With PET-MAD-S 1.6 (machine-learned potential), we obtain for tetragonal Sc<sub>4</sub>AsTe<sub>3</sub>(100) (I4/mmm) (8.5 Å film) a surface energy σ of 0.40 J/m².
With WC, we obtain for substitutional manganese on the scandium site in orthorhombic ScNiZn<sub>4</sub> (Pmma) (1 in 4) a mean density of states in a window of roughly ±0.4 eV centred on E<sub>F</sub> of 0.481 states/eV per atom, a spin polarisation of the electronic states near the Fermi level of -6.18 %, a net μ<sub>spin</sub> per cell of 3.782 μB and a largest on-site spin moment of 3.983 μB.
With r²SCAN+SOC, we obtain for a neutral hafnium-on-palladium antisite (site 3 of 4) in tetragonal LaHf<sub>2</sub>Pd<sub>9</sub> (P4/mmm) (24-atom cell, from the pure elements) (remark: doubtful: it includes the strain energy of another functional's geometry) a ΔE<sub>f</sub> of 2.46 eV.
Calculations on tetragonal PtCu(001) (I4<sub>1</sub>/amd) (20.9 Å film) with WC yield a mean density of states in a window of roughly ±0.2 eV centred on E<sub>F</sub> of 1.025 states/eV per atom.